DFT results

Sc3ZrNi2 [Pmc21] was studied in DFT (r2SCAN), where its formation enthalpy equals -0.33 eV per atom.
Within hybrid DFT (HSE06), RbV(SO₄)₂ [R3̄] is found to have a calculated direct band gap of 3.48 eV.
Within DFT (r2SCAN), Ca₃RhGa₃Ge₂ [P6̄2m] is found to have a reflectance at a wavelength of 450 nm of 49 %, a reflectance at a wavelength of 550 nm of 54 %, a reflectance at a wavelength of 633 nm of 49 % and a reflectance at a wavelength of 650 nm of 48 %.
Within DFT (r2SCAN), SrCoRhGe2 [I-4m2] is found to have a total magnetic moment per atom of 0.00 μB/atom.
Ba₂MgZn₄Al₃ [P4̄m2] was studied in DFT (r2SCAN), where its Bader volume averaged over Ba sites equals 27.1 Å³, its Bader volume averaged over Mg sites equals 9.1 Å³, its Bader volume averaged over Zn sites equals 26.6 Å³ and its Bader volume averaged over Al sites equals 21.0 Å³.
Within DFT (r2SCAN), 193Ir Mössbauer spectroscopy of Ca₂Ni₃IrAs₄ [P4̄m2] is found to have an Ir Mössbauer shift δ (w.r.t. Ir metal) of -0.66 mm/s.
LaPd₄In₂Al [R3̄m] was studied in DFT (r2SCAN), where its La 5d projected DOS at the Fermi level (states/eV per La atom) equals 0.92, its La 4f projected DOS at the Fermi level (states/eV per La atom) equals 0.079, its Pd 4d projected DOS at the Fermi level (states/eV per Pd atom) equals 0.22, its In 5s projected DOS at the Fermi level (states/eV per In atom) equals 0.070, its In 5p projected DOS at the Fermi level (states/eV per In atom) equals 0.51 and its Al 3p projected DOS at the Fermi level (states/eV per Al atom) equals 0.30.
Within r2SCAN+rVV10 shifted to the HSE06 gap, C₁₁H₉NO₂ [P1̄] is found to have a 589 nm refractive index along an indicatrix axis inclined at 28° to b of 1.55, a n(589 nm) at 42° from the a axis of 1.89 and a principal refractive index at 589 nm (axis inclined 33° to c) of 3.32.
Within r2SCAN+rVV10, Yb(OH)₂Cl [Pnma] is found to have a Nv at room temperature of 1.2e+20 cm⁻³ and an energy separation to the next valence band of the same spin of 0.02 eV.
Within r2SCAN+rVV10, Fr2AgBi [Cmcm] is found to have a valence-band separation Ev1 − Ev2 of 0.09 eV.
C₃H₁₄N₂O₁₁S₂U [P1̄] was studied in hybrid DFT (HSE06), where its calculated band gap equals 4.45 eV.
V₂RuC [R3̄m] was studied in DFT (r2SCAN) (remark: metallic, and in good metals electrons carry most of the heat), where its B/G equals 2.17, its compressional wave velocity equals 7.48 km s⁻¹, its speed of sound (transverse waves) equals 3.99 km s⁻¹, its Debye velocity equals 4.46 km s⁻¹, its TD equals 592 K and its minimal lattice thermal conductivity (k_min) equals 1.7 W/m-K.
YSc4Se5 [Immm] was studied in DFT (r2SCAN), where its reflectance at a wavelength of 450 nm equals 8 %, its reflectance at a wavelength of 550 nm equals 40 %, its reflectance at a wavelength of 633 nm equals 62 % and its reflectance at a wavelength of 650 nm equals 64 %.
EuCdSn [P6₃mc] was studied in DFT (r2SCAN), where its saturation magnetization equals 0.99 T and its Fermi-level spin polarization equals 75 %.
Within DFT (r2SCAN), 119Sn Mössbauer spectroscopy of K₂SnSi₆O₁₅ [P1̄] is found to have a chemical isomer shift of tin relative to SnO₂ or CaSnO₃ of -0.20 mm/s, a quadrupole splitting ΔEQ of Sn of -0.22 mm/s, a Vzz at the Sn nucleus of 2.69 ×10²¹ V/m² and a tin electric field gradient (EFG) asymmetry parameter of 0.04.
Co2FeSi [P4/mmm] was studied in DFT (r2SCAN), where its Drude plasma frequency equals 5.63 eV, its rms Fermi velocity ⟨v_F²⟩^(1/2) equals 5.86 ×10⁵ m/s, its product of resistivity and mean free path equals 11.3 ×10⁻¹⁶ Ω m², its minimum plasma energy ħω_p equals 5.53 eV, its ωp,max equals 5.68 eV and its resistivity–mean free path product along the best axis equals 10.8 ×10⁻¹⁶ Ω m².